B3LYP-D4/C-PCM run on intermediate of hydrolytic Ga-P bond cleavage by water in Ga(OH)₂(H₂O)-PH₂ (GaP cluster) in aqueous solution, 2 further explicit waters, in pure water, hydrolysis; at this point: with the bond whole and no new group other than water on the metal finished: gallium–phosphorus separation along the bond to the leaving group = 2.837 angstrom